Crystal, Space group, Functional, Theoretical fundamental gap including spin–orbit effects [eV]
Pt2AgIn, #65, r2SCAN meta-GGA, 0.00
LaAu2Ga2Sn, #164, r2SCAN meta-GGA, 0.00
Pt5SiSb, #123, r2SCAN meta-GGA, 0.00
Tl2BaMoBr8, #10, r2SCAN+U+rVV10, 0.00
Fe6IrGe, #166, r2SCAN meta-GGA, 0.00
MnAu7In2Sb2, #139, r2SCAN meta-GGA, 0.00
YScIrPd, F-43m, r2SCAN meta-GGA, 0.00
Nb4W3Mn, P4/mmm, r2SCAN meta-GGA, 0.00
NbRhTe5, Cmcm, HSE06 hybrid DFT, 0.00
HfCu2Zn3, #194, r2SCAN meta-GGA, 0.00
Zr3TlS, #63, r2SCAN meta-GGA, 0.00
Sr7Sn3N2, #65, r2SCAN meta-GGA, 0.00
Nb14WAl, #123, r2SCAN meta-GGA, 0.00
Sr3IrC4, C2/m, r2SCAN meta-GGA, 0.00
Hf4ZrRh5, #123, r2SCAN meta-GGA, 0.00
Y6TeSe2S3, #12, HSE06 hybrid DFT, 0.00
Y4PtGa3, #44, r2SCAN meta-GGA, 0.00
LuTe3, #63, HSE06 hybrid DFT, 0.00
Sr2Pt4SnGe3, #115, r2SCAN meta-GGA, 0.00
CaAg6Sn6, #71, r2SCAN meta-GGA, 0.00
SrTiSb2, #166, HSE06 hybrid DFT, 0.00
TiV3W2, #164, r2SCAN meta-GGA, 0.00
Mn2Pt5Al, #55, r2SCAN meta-GGA, 0.00
Ba2Pt3AgGe4, P-4m2, r2SCAN meta-GGA, 0.00